At the HSE06 level, the (101) surface of IrIn2 (space group I4/mcm) (6.4 Å film) shows an electron work function of 4.50 eV.

At the r2SCAN level, GaHf₂N(112̄0) (space group R3m, rhombohedral) (film thickness 7.9 Å) shows an electron work function of 3.36 eV.

At the HISS level, the (100) surface of Ca6GaAl (space group I4/mmm) (10.5 Å film) shows an electron work function of 2.86 eV.

At the r2SCAN level, Ga₂MnO₈W(100) (space group Cmmm, orthorhombic) (film thickness 9.5 Å) shows an electron work function of 7.06 eV.

According to PBEsol, Al₅CoCu₃(100) (space group I4̄m2, tetragonal) (film thickness 8.0 Å) has an electron work function of 4.40 eV.

At the r2SCAN+rVV10 level, GeNiTa(010) (space group Pnma, orthorhombic) (film thickness 5.6 Å) shows an electron work function of 4.83 eV.

At the r2SCAN level, As₂HfMg(112̄0) (space group R3̄m, rhombohedral) (film thickness 9.5 Å) shows an electron work function of 4.48 eV.

According to MGGAC, the (110) surface of WPt4 (space group I4/m) (8.8 Å film) has an electron work function of 4.91 eV.